{"compound": "polar orthorhombic (Pca21) Hf0.5Zr0.5O2 with Sc on 6.25% of the cation sites and compensating vacancies on 1.56% of the O sites", "system": "clamped to the polar phase's (111) plane at +1% biaxial strain, in its own lowest orientation, one quasi-random Hf15Zr15Sc2O63 cell", "method": "DFT-r2SCAN", "remark": "not checked against measurements", "shortest pseudocubic lattice parameter [Å]": 5.067, "intermediate pseudocubic lattice constant [Å]": 5.111, "longest cell edge in the pseudocubic setting [Å]": 5.276}
{"compound": "monoclinic (P21/c) ZrO2 with Sm on 18.8% of the cation sites and compensating vacancies on 4.69% of the O sites", "system": "stress-free, one quasi-random Zr26Sm6O61 cell", "method": "DFT-PBEsol", "remark": "not checked against measurements", "shortest pseudocubic lattice parameter [Å]": 5.220, "intermediate pseudocubic lattice constant [Å]": 5.243, "longest cell edge in the pseudocubic setting [Å]": 5.351}
{"compound": "Al/Ta co-doped tetragonal ZrO2 (P42/nmc) with 6.25% Al and 6.25% Ta on the cation sites", "system": "film constrained in plane to the (001) net of the polar phase, biaxially strained by +2%, own lowest-energy orientation, alloy modeled by one Zr28Al2Ta2O64 SQS", "method": "DFT (LDA)", "remark": "not checked against measurements; the tetragonal cell is distorted, and is tetragonal only on average", "shortest pseudocubic lattice parameter [Å]": 4.975, "intermediate pseudocubic lattice constant [Å]": 5.076, "longest cell edge in the pseudocubic setting [Å]": 5.312}
{"compound": "polar orthorhombic ZrO2 (space group 29) with a cation-site Ge fraction of 6.25%", "system": "film constrained in plane to the (001) net of the polar phase, biaxially strained by -1%, own lowest-energy orientation, alloy modeled by one Zr30Ge2O64 SQS", "method": "r2SCAN+rVV10", "remark": "not checked against measurements", "shortest pseudocubic lattice parameter [Å]": 4.992, "intermediate pseudocubic lattice constant [Å]": 5.100, "longest cell edge in the pseudocubic setting [Å]": 5.243}
{"compound": "polar orthorhombic Hf0.5Zr0.5O2 (space group 29) with a cation-site Ge fraction of 6.25%", "system": "film constrained in plane to the (001) net of the polar phase, biaxially strained by +3%, own lowest-energy orientation, alloy modeled by one Hf15Zr15Ge2O64 SQS", "method": "DFT (LDA)", "remark": "not checked against measurements; the best-oriented polar phase is strongly distorted", "shortest pseudocubic lattice parameter [Å]": 4.886, "intermediate pseudocubic lattice constant [Å]": 5.126, "longest cell edge in the pseudocubic setting [Å]": 5.371}
{"compound": "monoclinic (P21/c) ZrO2 with uncompensated vacancies on 3.12% of the O sites", "system": "clamped to the polar phase's (111) plane at 0% biaxial strain, in its own lowest orientation, Zr32O62 cell", "method": "DFT-PBEsol", "remark": "not checked against measurements; the monoclinic phase is strongly distorted", "shortest pseudocubic lattice parameter [Å]": 5.085, "intermediate pseudocubic lattice constant [Å]": 5.182, "longest cell edge in the pseudocubic setting [Å]": 5.373}
{"compound": "m-phase Hf0.5Zr0.5O2 (P21/c), Ge dopant at 6.25% of cation sites, non-charge-compensated O vacancies at 1.56% of O sites", "system": "unstressed, disorder represented by a single Hf15Zr15Ge2O63 quasirandom cell", "method": "DFT (LDA)", "remark": "not checked against measurements", "shortest pseudocubic lattice parameter [Å]": 5.056, "intermediate pseudocubic lattice constant [Å]": 5.145, "longest cell edge in the pseudocubic setting [Å]": 5.239}
{"compound": "Sc/Nb-codoped ZrO2 in the antipolar Pbca phase, 6.25 cation% Sc and 6.25 cation% Nb", "system": "unstressed, disorder represented by a single Zr28Sc2Nb2O64 quasirandom cell", "method": "DFT-PBEsol", "remark": "not checked against measurements", "shortest pseudocubic lattice parameter [Å]": 5.005, "intermediate pseudocubic lattice constant [Å]": 5.059, "longest cell edge in the pseudocubic setting [Å]": 5.234}